{"compound": "CaSiAs₂", "space_group": "I-42d, #122", "method": "DFT-PBEsol", "lowest ω_opt(Γ) (< 0 if imaginary) [cm⁻¹]": 57.96}
{"compound": "Ru₄C₂SSe", "space_group": "P-6m2, #187", "method": "DFT-r2SCAN", "volume [Å^3/atom]": 12.9}
{"compound": "Ga₂CuAuO₄", "space_group": "P-6m2, #187", "method": "MACE-MPA-0 (machine-learned potential)", "volume [Å^3/atom]": 12.1}
{"compound": "TlCdFBr2", "space_group": "P21/m", "system": "-0.5% biaxial strain in the (001) plane", "method": "Hartree-Fock", "calculated Eg [eV]": 10.22}
{"compound": "CoAg₃", "space_group": "I4/mmm, #139", "method": "DFT-r2SCAN", "remark": "not the ground state; doubtful: differences from other cells or methods may come from unequal k-meshes, smearings or other settings; without LO-TO splitting", "highest phonon wavenumber at q = 0 (without LO–TO splitting) [cm⁻¹]": 183}
{"compound": "PbCrS₂", "space_group": "R-3m, #166", "method": "MACE-MPA-0 (machine-learned potential)", "single-crystal elastic constant C11 [GPa]": 81.63, "single-crystal elastic constant C12 [GPa]": 36.40, "single-crystal elastic constant C13 [GPa]": 31.75, "single-crystal elastic constant C33 [GPa]": 104.6, "single-crystal elastic constant C44 [GPa]": -1.50}
{"compound": "cadmium cyanamide", "space_group": "R-3m, #166", "method": "DFT-r2SCAN", "calculated Eg [eV]": 2.78}
{"compound": "Bi₂CuRuO₆", "space_group": "R3, #146", "method": "AM05", "remark": "not the ground state; doubtful: this method may have relaxed the cell to another structure than the given one", "magnetic moment [μB/atom]": 0.23}
{"compound": "TaCu₃S₂Te₂", "space_group": "Cmm2, #35", "system": "at a pressure of 6 GPa", "method": "DFT-PBEsol", "remark": "doubtful", "direction-averaged optical dielectric constant": 10.11, "static refractive index n(0) averaged over directions": 3.180}
{"compound": "ZrCu₂Na₂O₄", "space_group": "C2/m, #12", "method": "DFT-r2SCAN", "remark": "without LO-TO splitting", "highest phonon wavenumber at q = 0 (without LO–TO splitting) [cm⁻¹]": 740}
{"compound": "GaAuZr", "space_group": "P6₃/mmc, #194", "method": "PET-OMat-S (machine-learned potential)", "bulk modulus B [GPa]": 116}
{"compound": "InScY₂N₄", "space_group": "P4mm, #99", "system": "biaxial ε∥ = -2%, (001) plane", "method": "DFT-PBEsol", "calculated Eg [eV]": 0.32}
{"compound": "In₂Pt₂CdMg", "space_group": "P-4m2, #115", "method": "DFT-PBEsol", "volume [Å^3/atom]": 21.1}
{"compound": "Mg₂STe", "space_group": "P3m1, #156", "system": "biaxial ε∥ = +1.5%, (0001) plane", "method": "DFT-PBEsol", "strain-induced change in total energy [meV atom⁻¹]": 2.595, "average in-plane stress (tensile positive) [GPa]": 0.996}
{"compound": "La₃CdO", "space_group": "Pm-3m, #221", "system": "+2% uniaxial deformation along [110]", "method": "DFT-r2SCAN", "lowest ω_opt(Γ) (< 0 if imaginary) [cm⁻¹]": 62.47}
{"compound": "zinc silicon nitride", "space_group": "R3m, #160", "system": "+4.5% [1-100]/[0001] shear strain", "method": "DFT-PBEsol", "strain-induced change in total energy [meV atom⁻¹]": 4.969, "stress in shear [GPa]": 3.361}